DFT results

When a Ga atom (bonded to 4 O; 3.74 Å from the defect) at an O vacancy holding one H (charge -1; as H on metal; the missing O was bonded to 1 In and 3 Zn; nearest metals In at 1.4 Å, Zn at 2.2 Å, Zn at 2.4 Å, Zn at 3.0 Å and In at 3.2 Å) in amorphous InGaZnO4 is calculated with HSE06 on r²SCAN geometries (remark: such values missed their lab check; a learned potential made the glass; metals trap two of the electrons, and in HSE06 such forms are almost never as stable as charge +1; includes a lasting rearrangement of the glass), the ⁷¹Ga quadrupolar coupling constant C_Q is -22.4 MHz.